DFT results

With r2SCAN, we obtain for an H atom (neighbours Ga at 1.59 Å (which has 3 O), Ga at 1.74 Å (4 O); nearest O at 2.32 and 2.47 Å) at an O vacancy with two H 2.7 and 4.2 Å away (charge +2; as one H on metal and a hydroxyl; the missing O was bonded to 3 Ga; the metals nearest to the vacant site are Ga at 2.0 Å, Ga at 2.1 Å, Ga at 2.4 Å, Ga at 2.8 Å and Ga at 3.4 Å) in non-crystalline Ga-Zn oxide of metal composition Ga:Zn = 5:1 (remark: such values missed their lab check, which had only other elements; a learned potential made the glass) a quadrupole coupling C_Q of ²H of 0.105 MHz and a field-gradient asymmetry η of 0.18.
Calculations on an H atom (neighbours Ga at 1.61 Å (which has 3 O), In at 2.09 Å (5 O); nearest O at 2.52 and 2.66 Å) at an O vacancy holding one H (charge +1; as H on metal; the missing O was bonded to 2 In and 1 Ga; nearest metals Ga at 1.9 Å, In at 2.3 Å, In at 2.6 Å, In at 3.2 Å and In at 3.4 Å) in non-crystalline In-Ga oxide of metal composition In:Ga = 2:1 with HSE06 on r²SCAN geometries (remark: such values missed their lab check, which had only other elements; a learned potential made the glass) yield a quadrupole coupling C_Q of ²H of 0.073 MHz and a field-gradient asymmetry η of 0.24.
With LAK on r²SCAN geometries, we obtain for an H atom (of a hydroxyl; nearest O at 0.976 and 2.20 Å; its O has In at 2.16 Å (which has 5 O), In at 2.36 Å (6 O)) at interstitial H (charge +1; as a hydroxyl; nearest metals In at 2.6 Å, In at 2.6 Å, In at 3.0 Å, In at 3.4 Å and In at 3.4 Å) in non-crystalline In-Ga oxide of metal composition In:Ga = 1:1 (remark: such values missed their lab check, which had only other elements; a learned potential made the glass) a quadrupole coupling C_Q of ²H of 0.271 MHz and a field-gradient asymmetry η of 0.06.
Calculations on an H atom (neighbours Ga at 1.60 Å (which has 3 O), In at 1.94 Å (5 O); nearest O at 2.62 and 2.62 Å) at an O vacancy holding one H (charge +1; as H on metal; the missing O was bonded to 1 In and 2 Ga; nearest metals Ga at 1.7 Å, In at 2.0 Å, Ga at 2.6 Å, Ga at 3.3 Å and In at 3.4 Å) in non-crystalline In-Ga oxide of metal composition In:Ga = 1:2 with HSE06 on r²SCAN geometries (remark: such values missed their lab check, which had only other elements; a learned potential made the glass) yield a quadrupole coupling C_Q of ²H of 0.100 MHz and a field-gradient asymmetry η of 0.11.
Calculations on an H atom (of a hydroxyl; nearest O at 0.983 and 1.86 Å; its O has Ga at 1.97 Å (which has 4 O), Ga at 1.97 Å (5 O)) at interstitial H (charge +1; as a hydroxyl; nearest metals Ga at 2.4 Å, Ga at 2.4 Å, Ga at 2.7 Å, In at 3.1 Å and Ga at 3.1 Å) in amorphous InGaZnO_x (In/Ga/Zn molar ratio 1/4/1) with HSE06 on r²SCAN geometries (remark: such values missed their lab check, which had only other elements; a learned potential made the glass) yield a quadrupole coupling C_Q of ²H of 0.239 MHz and a field-gradient asymmetry η of 0.14.
With r2SCAN, we obtain for an H atom (neighbours Ga at 1.59 Å (which has 3 O), Ga at 1.92 Å (4 O); nearest O at 2.36 and 2.48 Å) at an O vacancy holding two H (charge 0; as two H on metals; the missing O was bonded to 2 Ga and 1 Zn; nearest metals Ga at 1.6 Å, Ga at 2.1 Å, Zn at 2.1 Å, Ga at 3.2 Å and In at 3.5 Å) in amorphous In-Ga-Zn oxide (In:Ga:Zn = 10:1:1) (remark: such values missed their lab check, which had only other elements; a learned potential made the glass; includes a lasting rearrangement of the glass) a quadrupole coupling C_Q of ²H of 0.084 MHz and a field-gradient asymmetry η of 0.11.
Calculations on an H atom (neighbours Zn at 1.76 Å (which has 3 O), In at 2.02 Å (5 O), In at 2.37 Å (5 O); nearest O at 2.66 and 2.77 Å) at an O vacancy holding two H (charge +2; as one H on metal and a hydroxyl; the missing O was bonded to 2 In and 2 Zn; nearest metals Zn at 1.9 Å, In at 2.2 Å, In at 2.5 Å, Zn at 2.6 Å and Ga at 3.3 Å) in amorphous InGaZnO_x (In/Ga/Zn molar ratio 1/1/2) with r2SCAN (remark: such values missed their lab check, which had only other elements; a learned potential made the glass) yield a quadrupole coupling C_Q of ²H of 0.038 MHz and a field-gradient asymmetry η of 0.17.
Calculations on an H atom (of a hydroxyl; nearest O at 0.973 and 2.64 Å; its O has In at 2.20 Å (which has 6 O), In at 2.26 Å (3 O), In at 2.44 Å (6 O)) at interstitial H (charge -1; as a hydroxyl; nearest metals In at 2.6 Å, In at 2.7 Å, In at 2.8 Å, In at 3.5 Å and In at 3.6 Å) in In$_2$O$_3$ in the amorphous state with HSE06 on r²SCAN geometries (remark: such values missed their lab check, which had only other elements; a learned potential made the glass; the structure isn't a minimum in HSE06; it may ionize in a larger cell; metals trap two of the electrons, and in HSE06 such forms are almost never as stable as charge +1; includes a lasting rearrangement of the glass) yield a quadrupole coupling C_Q of ²H of 0.285 MHz and a field-gradient asymmetry η of 0.03.
Calculations on an H atom (neighbours Zn at 1.68 Å (which has 3 O), In at 1.98 Å (5 O); nearest O at 2.80 and 2.84 Å) at an O vacancy holding one H (charge -1; as H on metal; the missing O was bonded to 2 In, 1 Ga and 1 Zn; nearest metals Zn at 1.9 Å, In at 2.3 Å, In at 2.3 Å, Ga at 2.5 Å and In at 3.4 Å) in amorphous InGaZnO_x (In/Ga/Zn molar ratio 1/2/1) with r2SCAN (remark: such values missed their lab check, which had only other elements; a learned potential made the glass; it may ionize in a larger cell; metals trap two of the electrons, and in HSE06 such forms are almost never as stable as charge +1) yield a quadrupole coupling C_Q of ²H of 0.048 MHz and a field-gradient asymmetry η of 0.64.
Calculations on an H atom (neighbours Ga at 1.65 Å (which has 3 O), Ga at 1.79 Å (2 O); nearest O at 2.54 and 2.60 Å) at an O vacancy holding one H (charge -1; as H on metal; the missing O was bonded to 2 Ga and 1 Zn; nearest metals Ga at 1.4 Å, Zn at 1.8 Å, Ga at 2.2 Å, Ga at 3.1 Å and Ga at 3.2 Å) in non-crystalline Ga-Zn oxide of metal composition Ga:Zn = 2:1 with HSE06 on r²SCAN geometries (remark: such values missed their lab check, which had only other elements; a learned potential made the glass; metals trap two of the electrons) yield a quadrupole coupling C_Q of ²H of 0.061 MHz and a field-gradient asymmetry η of 0.53.
Calculations on an H atom (of a hydroxyl; nearest O at 0.984 and 1.83 Å; its O has Zn at 2.03 Å (which has 5 O), In at 2.27 Å (6 O), In at 2.36 Å (5 O)) at interstitial H (charge +1; as a hydroxyl; nearest metals Zn at 2.5 Å, Zn at 2.6 Å, Zn at 2.6 Å, In at 2.6 Å and In at 2.8 Å) in amorphous In-Zn oxide (In:Zn = 1:1) with r2SCAN (remark: such values missed their lab check, which had only other elements; a learned potential made the glass) yield a quadrupole coupling C_Q of ²H of 0.235 MHz and a field-gradient asymmetry η of 0.03.
With HSE06 on r²SCAN geometries, we obtain for an H atom (of a hydroxyl; nearest O at 1.003 and 1.62 Å; its O has Zn at 1.98 Å (which has 4 O), Zn at 2.07 Å (4 O), Zn at 2.08 Å (4 O)) at interstitial H (charge -1; as a hydroxyl; nearest metals Zn at 2.2 Å, Zn at 2.4 Å, Zn at 2.5 Å, Zn at 2.5 Å and Zn at 2.6 Å) in amorphous In-Zn oxide (In:Zn = 1:2) (remark: such values missed their lab check, which had only other elements; a learned potential made the glass; it may ionize in a larger cell; metals trap two of the electrons, and in HSE06 such forms are almost never as stable as charge +1; includes a lasting rearrangement of the glass) a quadrupole coupling C_Q of ²H of 0.178 MHz and a field-gradient asymmetry η of 0.08.
Calculations on an H atom (neighbours Zn at 1.64 Å (which has 3 O), Zn at 1.79 Å (3 O); nearest O at 2.49 and 2.67 Å) at an O vacancy holding one H (charge +1; as H on metal; the missing O was bonded to 5 Zn; nearest metals Zn at 1.9 Å, Zn at 2.3 Å, Zn at 2.3 Å, Zn at 2.4 Å and Zn at 2.7 Å) in amorphous Ga-Zn oxide (Ga:Zn = 1:5) with LAK on r²SCAN geometries (remark: such values missed their lab check, which had only other elements; a learned potential made the glass) yield a quadrupole coupling C_Q of ²H of 0.053 MHz and a field-gradient asymmetry η of 0.53.
Calculations on an H atom (neighbours Zn at 1.61 Å (which has 3 O), Zn at 1.73 Å (3 O); nearest O at 2.54 and 2.71 Å) at an O vacancy holding one H (charge +1; as H on metal; the missing O was bonded to 1 In and 3 Zn; nearest metals Zn at 2.1 Å, Zn at 2.2 Å, Zn at 2.4 Å, In at 2.4 Å and Zn at 3.1 Å) in non-crystalline In-Zn oxide of metal composition In:Zn = 1:5 with r2SCAN (remark: such values missed their lab check, which had only other elements; a learned potential made the glass) yield a quadrupole coupling C_Q of ²H of 0.061 MHz and a field-gradient asymmetry η of 0.54.
Calculations on an H atom (neighbours Zn at 1.78 Å (which has 3 O), Zn at 1.80 Å (3 O), Zn at 2.01 Å (4 O); nearest O at 2.47 and 2.65 Å) at an O vacancy holding one H (charge -1; as H on metal; the missing O was bonded to 1 Ga and 3 Zn; nearest metals Zn at 1.6 Å, Zn at 1.8 Å, Ga at 1.9 Å, Zn at 2.0 Å and In at 3.4 Å) in InGaZnO$_4$ in the amorphous state with LAK on r²SCAN geometries (remark: such values missed their lab check, which had only other elements; a learned potential made the glass; metals trap two of the electrons, and in HSE06 such forms are almost never as stable as charge +1; the sign means little, as η is near 1) yield a quadrupole coupling C_Q of ²H of -0.033 MHz and a field-gradient asymmetry η of 0.98.